First-principles data

MgAl2O4 (Cmcm), Co substituting for Mg, 1 in 6; SCAN+rVV10; total magnetic moment per cell: 3 μB; largest atomic spin magnetic moment: 2.686 μB
orthorhombic AlCsSe₂ (#40), Pb incorporated on the Al sublattice (Pb(Al)), 1 in 8; r2SCAN+rVV10; total magnetic moment per cell: 1 μB; largest atomic spin magnetic moment: 0.213 μB
NaAuI4O12 (P1), W substituting for I (site 2 of 4), 1 in 8; v2-sregTM; total magnetic moment per cell: 1.024 μB; largest atomic spin magnetic moment: 0.504 μB
B4 MgSe, Ge incorporated on the Se sublattice (Ge(Se)), 1 in 24; r2SCAN+rVV10; total magnetic moment per cell: 2 μB; largest atomic spin magnetic moment: 0.704 μB
hexagonal Mo₃Ni₂O₈ (#186), Si incorporated on the O sublattice (Si(O)) (next to 2 Mo and 2 Ni), 1 in 16; DFT (PBEsol) (remark: doubtful: the moment doesn't fit the electron count, so bands are partly filled on this k-mesh); total magnetic moment per cell: 4.247 μB; largest atomic spin magnetic moment: 1.331 μB
wurtzite ZnS (P63mc), Pd substituting for Zn, 1 in 18; EV93; total magnetic moment per cell: 1.996 μB; largest atomic spin magnetic moment: 0.943 μB
orthorhombic AlGa₅N₆ (#21), neutral Ga vacancy (V(Ga)) (site 1 of 3), 24-atom cell; PBEsol+D3 (remark: doubtful: the cell, or its vacuum, may be too small for this result); total magnetic moment per cell: 1 μB; largest atomic spin magnetic moment: 0.487 μB
trigonal MnTi₂Ba₃O₉ (#164), neutral Mn on the Ti site (Mn(Ti)), 45-atom cell; r2SCAN meta-GGA; total magnetic moment per cell: 12 μB; largest atomic spin magnetic moment: 2.554 μB
monoclinic ScY₂La₃O₉ (#8), Ti incorporated on the Y sublattice (Ti(Y)) (site 2 of 2), 1 in 4; r2SCAN meta-GGA; total magnetic moment per cell: 1 μB; largest atomic spin magnetic moment: 0.445 μB
Rb2CdPb (Cmcm), In substituting for Pb, 1 in 8; TASK; total magnetic moment per cell: 1 μB
cubic antiperovskite Ca₃GeO (#221), Si incorporated on the O sublattice (Si(O)), 1 in 8; N12 (remark: doubtful: the moment doesn't fit the electron count, so bands are partly filled on this k-mesh); total magnetic moment per cell: 0.548 μB; largest atomic spin magnetic moment: 0.072 μB
stannite Cu2ZnSiS4 (I-42m), In substituting for Zn, 1 in 4; DFT (PBEsol) (remark: doubtful); total magnetic moment per cell: 0.108 μB; largest atomic spin magnetic moment: 0.025 μB
trigonal VHf₂Ba₃O₉ (#164), neutral interstitial vanadium, 30-atom cell; HISS; total magnetic moment per cell: 7 μB; largest atomic spin magnetic moment: 2.153 μB
tetragonal Mg₂RbCsSb₂ (#99), neutral Mg vacancy (V(Mg)), 24-atom cell; DFT (PBEsol) (remark: doubtful: the moment doesn't fit the electron count, so bands are partly filled on this k-mesh); total magnetic moment per cell: 1.489 μB; largest atomic spin magnetic moment: 0.187 μB
trigonal SnZrS₃Se (#156), Sb incorporated on the Sn sublattice (Sb(Sn)) (site 1 of 2), 1 in 6; r2SCAN+D3(BJ) (remark: doubtful); total magnetic moment per cell: 0.126 μB; largest atomic spin magnetic moment: 0.021 μB
orthorhombic Y₃O₄Br (#63), S incorporated on the Br sublattice (S(Br)), 1 in 4; r2SCAN+rVV10; total magnetic moment per cell: 1 μB; largest atomic spin magnetic moment: 0.766 μB